compound, symmetry, system, functional, remark, result
BaMgO2, P4/nmm, "(100) surface, 9.8 Å film", HISS, -, ionisation energy 5.32 eV
AgPt5, "P4/mmm, tetragonal", -, LDA, doubtful: it includes the strain energy of another functional's geometry, E_form 0.02 eV/atom
NiCoBaP2, "I-4m2, tetragonal", -, r²SCAN, -, cell parameter a 3.839 Å; lattice parameter c 12.28 Å; volumetric mass density 5.818 g/cm³; average nearest-neighbor distance ⟨dNN⟩ 2.440 Å; shortest interatomic contact 2.212 Å
Sc5MgSe6, "C2/m, monoclinic", "(010) surface plane, 5.7 Å thick", GAM, -, work function φ 3.03 eV
AgPtZr4, "P4/mmm, tetragonal", -, PET-MAD-S 1.6 (machine-learned potential), -, B0 103 GPa
HfSn3S2Se6, P2/m, "P substituting for S, 1 in 4", r²SCAN+D3(BJ), -, cell parameter a 6.614 Å; b-axis length 3.791 Å; lattice parameter c 12.07 Å; average distance from the dopant site to its 3 nearest neighbors 2.587 Å; relative change in volume per atom -0.558 %
Mo5NbTi, "Fmm2, orthorhombic", "(100) surface plane, 7.9 Å thick", HISS, -, computed E_gap 0.00 eV
1T-NiLi2O2, -, "(0001) surface plane, 4.9 Å thick", GGA-PBEsol, -, electron affinity 1.29 eV
NiAs-type aluminum phosphide, -, -, OFR2, -, electronic DOS in a window of about ±0.4 eV centered on the Fermi energy 0.183 states/eV per atom
InZn4Pt3La2, "P-4m2, tetragonal", -, MS-PBEl, -, electronic DOS in a window of about ±0.4 eV centered on the Fermi energy 0.541 states/eV per atom
Ga3In3S2Te4, "Cm, monoclinic", -, revTPSS, -, hole effective mass (harmonic mean over directions) 0.742 m₀
Li4OBr2, "I4/mmm, tetragonal", "(100) surface plane, 7.8 Å thick", rMS-RPBEl, -, computed direct band gap 4.493 eV
TiNbAl2, I-4m2, -, GGA-PBEsol, -, electronic DOS in a window of about ±0.4 eV centered on the Fermi energy 0.655 states/eV per atom
Ni2Fe2Mn, "P4/mmm, tetragonal", "(110) surface plane, 3.5 Å thick", GGA-PBEsol, -, electronic DOS in a window of about ±0.2 eV centered on the Fermi energy 1.024 states/eV per atom; spin polarisation in the vicinity of the Fermi level -58.08 %; largest local magnetic moment (spin contribution) 3.690 μ_B
VNi7, Fm-3m, "neutral Ni vacancy (next to 12 Ni), 32-atom cell, Ni-rich", MACE-MPA-0 (machine-learned potential), -, defect formation energy 1.56 eV
Hf3Cu4Si4, C2/m, "Ga substituting for Si (3-fold site), 1 in 12", GGA-PBEsol, -, electronic DOS in a window of about ±0.4 eV centered on the Fermi energy 0.380 states/eV per atom